(001) V<sub>2</sub>O<sub>3</sub> surface [C2/m, #12], 12.9 Å film by PBEsol => magnetic moment 0.10 μB/atom
Pd<sub>2</sub>InAl, (110) thin film, about 9 Å thick by PBEsol => calculated band gap 0.00 eV
Cu2SiTe4 [P-42m], Sb substituting for Cu, 1 in 8 by HSE06 => density of states within about 0.4 eV of the Fermi level 0.398 states/eV per atom
LaAuS<sub>2</sub> [Pc, #7], arsenic substitutional on sulfur (next to 2 Au), 1 in 16 by PBEsol (remark: doubtful: this method may have relaxed the cell to another structure than the given one) => substitution energy 1.68 eV
(010) La<sub>6</sub>P<sub>5</sub>S surface [C2/m, #12], 6.3 Å film by r2SCAN+D4 => surface energy 1.58 J/m2
Nb2MoSi2 [P4/mbm], Ta substituting for Mo, 1 in 6 by vdW-DF (remark: doubtful: it includes the strain energy of another functional's geometry) => substitution energy -0.44 eV
211 MAX phase Nb<sub>2</sub>AlC by mBEEF => density of states within about 0.4 eV of the Fermi level 0.347 states/eV per atom
(001) LaVO<sub>4</sub> surface [I4<sub>1</sub>/a, #88], 5.9 Å film by HSE06 => ionization potential 7.85 eV
(110) Ra<sub>2</sub>LuMoO<sub>6</sub> surface [Fm-3m, #225], 8.9 Å film by HSE06 => work function 2.68 eV
GeTe, bromine substitutional on tellurium (2-fold site) in a sheet, 1 in 16 by LDA => work function 4.35 eV
Ga5As4Sb [I-4], (100) surface, 9.1 Å film by PBEsol => surface energy 0.87 J/m2
C54-TiSi<sub>2</sub>, indium substitutional on titanium, 1 in 12 by PBEsol => density of states within about 0.4 eV of the Fermi level 0.373 states/eV per atom
Co2Pd [P-62m], (10-10) surface, 11.7 Å film by r2SCAN => surface energy 1.91 J/m2
CuSbTe [Pnma, #62], manganese substitutional on copper, 1 in 8 by r2SCAN+rVV10 (remark: doubtful: the moment doesn't fit the electron count, so bands are partly filled on this k-mesh) => net spin moment of the cell 4.556 μB, largest spin moment on one atom 4.318 μB
(001) K2NiF4-type Ca<sub>2</sub>SiO<sub>4</sub> surface, 11.6 Å film by PBEsol => surface energy 0.84 J/m2
(11-20) CrAlF<sub>6</sub> surface [R-3, #148], 7.4 Å film by LDA => electron affinity 7.10 eV